First-principles data

PBE predicts that TiTaNbAl9 in Fmm2 has an average DOS within approximately ±0.4 eV of the Fermi level of 0.277 states/eV per atom. r2SCAN predicts that Li substituting for Ni (next to 3 Au, 1 Cu, 6 Ni and 4 Sn) in Ni4AuCuSn2 in R-3m (1 in 16) has an average DOS within approximately ±0.4 eV of the Fermi level of 0.477 states/eV per atom. PBE+D3(BJ) predicts that Pt-site Pd (Pd_Pt) in PtTe in R-3m (1 of 14 replaced) has an average DOS within approximately ±0.4 eV of the Fermi level of 0.458 states/eV per atom. PBE+D3(BJ) predicts that HfSTe in P3m1 has an average DOS within approximately ±0.4 eV of the Fermi level of 0.214 states/eV per atom.